HfS3 (Cmcm) | LDA | harmonic mean of the directional hole effective masses 0.866 m_0
Hf7AlC2N2 (Pmm2) | BEEF-vdW | D(E) averaged from about 0.4 eV below to about 0.4 eV above EF 0.492 states/eV per atom
Al4IrRh3 (P4/mmm, No. 123) | PBEsol | D(E) averaged from about 0.2 eV below to about 0.2 eV above EF 0.294 states/eV per atom | isotropic shear modulus μ (Hill approximation) 109.3 GPa | polycrystalline Young's modulus (Hill) 281.5 GPa | elastic modulus C11 345.1 GPa | elastic modulus C12 157.7 GPa | elastic modulus C13 160.7 GPa
Hg2U (P6/mmm, No. 191), +2.4% biaxial strain parallel to (0001) | PBEsol+SOC | D(E) averaged from about 0.2 eV below to about 0.2 eV above EF 1.597 states/eV per atom | maximum spin magnetic moment on a single atom 2.757 μB | largest absolute orbital contribution to an atom's magnetic moment 1.941 μB
La2Mg2OSb2 (I4/mmm, No. 139) | HSE06 | theoretical band gap 0.00 eV
LiScSeTe (R3m) | PET-OMat-S+D3(BJ) (machine-learned potential) | mean atomic volume 27.6 Å³/atom
Pb2S8TiV (P-3m1, No. 164) | rVV10 (remark: without LO-TO splitting) | highest Γ-point phonon frequency 300 1/cm
SrCaAg2O4 (C2/c) | PBEsol+D3(BJ) (remark: doubtful: it includes the strain energy of another functional's geometry) | formation energy per atom -1.78 eV per atom